Calculated properties

## amorphous C52Si34H14 at 2.204 g/cm³
r2SCAN+rVV10 results
remark: a learned potential made the glass; this method failed its lab check; its conductivities tend to be low
Allen-Feldman thermal conductivity at 100 K: 0.375 W/(m·K)
Allen-Feldman thermal conductivity at 150 K: 0.582 W/(m·K)
Allen-Feldman thermal conductivity at 200 K: 0.730 W/(m·K)
Allen-Feldman thermal conductivity at 250 K: 0.833 W/(m·K)
Allen-Feldman thermal conductivity at 400 K: 0.995 W/(m·K)
Allen-Feldman thermal conductivity at 500 K: 1.04 W/(m·K)